Computed values

crystal & symmetry & system & method & result \\
\hline
CuBe2GaS4 & I-4 & temperature: 300, bands: hse06, carriers: holes, doping: 19 & AMSET (r²SCAN's bands fitted to HSE06's, with spin-orbit coupling) & Seebeck coefficient calculated with AMSET at 300 K and a hole concentration of 10¹⁹ cm⁻³ 396 uV/K \\
Tl2MoO4 & Fd-3m & - & r²SCAN & ω_max(Γ) without LO-TO splitting 889 cm⁻¹ \\